niobium incorporated at one Al lattice site 5.7 Å beneath the NiAl(100) surface (Al-terminated) by rev-vdW-DF2 -> h_Nb above the clean-surface top atomic plane -5.69 Å, Nb displacement from the ideal lattice site 0.04 Å, distance from the niobium atom to its nearest nickel neighbor 2.53 Å, distance from the niobium atom to its nearest aluminum neighbor 2.90 Å, net charge on niobium (Bader partitioning) 0.96 e, largest atomic displacement in the host lattice 0.09 Å